Formula	Space group	Method	Eg^dir − Eg (DD-r2SCANH) [eV]
orthorhombic BiVO₄	No. 31	DD-r2SCANH with spin-orbit coupling	0.06
K2ZnSnSe4	I-42m	DD-r2SCANH with spin-orbit coupling	0.04
monoclinic Ag₂Te₃	No. 5	DD-r2SCANH with spin-orbit coupling	0.23
monoclinic Na₂ZnSnO₄	No. 10	DD-r2SCANH with spin-orbit coupling	0.02
RbBr3	Pnma	DD-r2SCANH with spin-orbit coupling	0.05
trigonal ScAlCO	No. 156	DD-r2SCANH	1.49
monoclinic Ag₄CuI₄Br	No. 4	DD-r2SCANH with spin-orbit coupling	0.00
rhombohedral AgSCN	No. 160	DD-r2SCANH with spin-orbit coupling	0.41
rhombohedral RbSbF₆	No. 148	DD-r2SCANH with spin-orbit coupling	0.04
LaSI	Pbca	DD-r2SCANH with spin-orbit coupling	0.00
KIBr4	I4/mcm	DD-r2SCANH with spin-orbit coupling	0.03
NaLiCO3	P-62m	DD-r2SCANH	0.00
orthorhombic Cs₂LiVS₄	No. 70	DD-r2SCANH with spin-orbit coupling	0.00
cubic double perovskite Ba₂ZnWO₆	-	DD-r2SCANH with spin-orbit coupling	0.09
SrCaSn2O6	R3	DD-r2SCANH with spin-orbit coupling	0.31
LiAg3O2	Ibam	DD-r2SCANH with spin-orbit coupling	0.00
monoclinic Cs₂AgPSe₄	No. 5	DD-r2SCANH with spin-orbit coupling	0.20
K2SiAs2	Ibam	DD-r2SCANH with spin-orbit coupling	0.33
monoclinic Hf₃SiO₈	No. 8	DD-r2SCANH with spin-orbit coupling	0.26
tetragonal BaC₄O₄	No. 88	DD-r2SCANH with spin-orbit coupling	0.09
monoclinic TlSbS₂	No. 15	DD-r2SCANH with spin-orbit coupling	0.35
rhombohedral Ba₃ZnO₄	No. 160	DD-r2SCANH with spin-orbit coupling	0.00
hexagonal SrLaAgBr₆	No. 174	DD-r2SCANH with spin-orbit coupling	0.00
tetragonal La₂Pd₂O₅	No. 84	DD-r2SCANH with spin-orbit coupling	0.09
Gd2S3-type Y₂O₃	No. 62	DD-r2SCANH with spin-orbit coupling	0.00
tetragonal K₂CaSiTe₄	No. 121	DD-r2SCANH with spin-orbit coupling	0.00
monoclinic TlAg₃S₂	No. 12	DD-r2SCANH with spin-orbit coupling	0.01
β-cristobalite SiO₂	No. 122	DD-r2SCANH	0.00
RbTlC4O4	C2/m	DD-r2SCANH with spin-orbit coupling	0.13
orthorhombic KCl₃	No. 62	DD-r2SCANH	0.09
Li2CaTiO4	I-42m	DD-r2SCANH	0.00
cubic Mg₃SbN	No. 221	DD-r2SCANH with spin-orbit coupling	0.12